Simulation summary

compound	case	theory	remark	result
H/Si(110) surface, H-covered everywhere but the reaction site	reaction PH3(g) → PH2* + H* (dissociative adsorption) at two top atoms that surface each other across a trough (bare Si and bare Si), 1.25 nm² cell	rev-vdW-DF2//r2SCAN+rVV10	not checked against measurements	E_ads before reaction (negative = bound) -1.04 eV; energy of the product relative to the separated reactants -2.48 eV
hydroxylated α-cristobalite SiO2(101) (4.9 OH/nm², single silanols)	etch step (*O)Si(OH)3 + HCOOH(g) → *OH + Si(OCHO)(OH)3(g) (HCOOH breaking the last Si-O back bond; once the site has reacted with 2 H2O), 1.63 nm² cell	HSE06-D3(BJ)//r2SCAN+rVV10 with a CCSD(T) cluster correction	not checked against measurements	adsorption energy E_ads before reaction (negative = exothermic) -0.85 eV; reaction energy from separated reactants to separated products 0.91 eV; ΔE_rxn from isolated reactants to adsorbed products (before desorption) -0.30 eV; desorption energy of the gas-phase product 1.22 eV